First-principles data

Crystal, Space group, Case, Method, Quadrupole coupling eQVzz/h of ¹⁷O [MHz], Net spin on the atom (in its Voronoi cell) [electrons]
monoclinic HfO2, P21/c, "S on O's site next to W on Hf's site, charge 0, spin 1, on the O site with 3 Hf at a mean 2.08 Å, about C1 symmetry, nucleus: O with 1 W at 2.10 Å and 3 Hf at 2.13 to 2.25 Å, 2.1 Å from the atom with the most spin", r2SCAN on HSE06 geometries, -1.48, 0.072